| Crystal | Space group | System | Method | Remark | Solution energy relative to the elemental solute [eV] |
|---|---|---|---|---|---|
| Co2Si | Pnma | dilute Fe solute | r²SCAN | it replaces Co; with a chemical potential of 0.0 eV for the replaced atom | -0.02 |
| ordered Zr₀.₂₅Ti₀.₇₅N | No. 221 | Rh as a dilute alloying solute | r²SCAN | it replaces N; with a chemical potential of -2.92 eV for the replaced atom | 1.84 |
| titanium tantalum nitride (Ti₃TaN₄) | No. 221 | In as a dilute alloying solute | r²SCAN | it replaces Ta; with a chemical potential of -1.56 eV for the replaced atom | 2.59 |
| hafnium germanide (Hf₅Ge₃) | No. 193 | P as a dilute alloying solute | r²SCAN | it replaces Ge; with a chemical potential of -1.13 eV for the replaced atom | -1.95 |